Calculated properties

Formula	Symmetry	System	Theory	Calculated band gap [eV]	observed
Na2Al2Si3C5	R3m	-	DFT-HSE06	1.77	-
TaSbO<sub>3</sub>	C2/m	-	DFT-HSE06	1.18	-
NaAgCu<sub>2</sub>Se<sub>2</sub>	P4/nmm	-	DFT-HSE06	0.06	-
LiYP<sub>2</sub>Se<sub>6</sub>	P-31c	-	DFT-HSE06	2.63	-
KY(SO4)2	C2	-	DFT-r2SCAN	6.16	-
NaSr<sub>2</sub>YSe<sub>4</sub>	Cmmm	-	DFT-HSE06	2.92	-
K<sub>2</sub>BeF<sub>4</sub> (potassium fluoroberyllate)	Fd-3m	-	r2SCAN+rVV10	6.76	-
Rb3PdH3	P4/mbm	-	DFT-HSE06	2.45	-
Na<sub>2</sub>BaW<sub>2</sub>O<sub>8</sub>	R-3	-	DFT-HSE06	6.67	-
HfCsO2F	No. 123	-	HSEsol	4.23	-
Li<sub>2</sub>Cr<sub>2</sub>Si<sub>2</sub>O<sub>11</sub>	R3	-	DFT-HSE06	4.05	-
LiBaP<sub>7</sub>	Ama2	-	DFT-HSE06	2.12	-
Sr<sub>2</sub>AgO<sub>2</sub>I	R-3m	-	DFT-HSE06	3.79	-
NaInAl<sub>2</sub>S<sub>4</sub>	P4/mcc	start: r²SCAN	GW (G0W0@r2SCAN)	1.12	-
ScZrN2	R-3m	-	DFT-r2SCAN	0.00	-
MoRe<sub>3</sub>Al<sub>4</sub>	P4mm	-	DFT-PBE	0.00	-
Cs<sub>2</sub>LiYF<sub>6</sub>	Fm-3m	-	an optimally tuned hybrid with spin-orbit coupling	12.17	-
KMgCl<sub>3</sub> (potassium magnesium trichloride)	Pnma	-	DFT-r2SCAN	5.59	-
CaU<sub>3</sub>O<sub>10</sub>	P-1	-	DFT-r2SCAN	2.11	-
Sr2VReO6	I4/mmm	-	DFT-r2SCAN	0.00	-
Lu(OH)<sub>3</sub> (lutetium(III) hydroxide)	P1	-	DFT-HSE06	6.55	-
Si<sub>2</sub>P<sub>2</sub>Se	Cc	-	DFT-HSE06	1.83	-
TeI2Br2	P-1	-	r2SCAN+rVV10	1.87	-
CsBiTiS<sub>4</sub>	P2<sub>1</sub>	-	DFT-HSE06	2.83	-
α-quartz silicon dioxide	-	-	DD-RSH-CAM	10.85	band gap = 9.0 eV (quartz, approximate)
Ba<sub>2</sub>NiSbO<sub>6</sub>	Fm-3m	-	r2SCAN+U	0.00	-
NbPtIn	Pnma	-	DFT-HSE06	0.00	-
Ca<sub>2</sub>Zn<sub>2</sub>GeN<sub>4</sub>	R-3m	-	DFT-HSE06	1.50	-
NaLuSe<sub>2</sub>	R-3m	-	DFT-HSE06	2.79	-
SrNpS<sub>2</sub>	R-3m	-	DFT-r2SCAN	0.00	-
Ba<sub>2</sub>CdSb<sub>2</sub>	Cmc2<sub>1</sub>	-	DFT-HSE06	1.03	-
Tl<sub>3</sub>AlF<sub>6</sub> (thallium hexafluoroaluminate)	Fm-3m	-	DD-r2SCANH with spin-orbit coupling	5.83	-